Computed values

Crystal, Space group, Case, Functional, Average nearest-neighbour interatomic distance [Å], Vertical distance between the film's topmost and bottommost nuclei [Å], Smallest interatomic separation [Å]
BiAu(10-10) surface, P6_3/mmc, 7.9 Å thick, DFT-r2SCAN, 2.843, 6.279, 2.779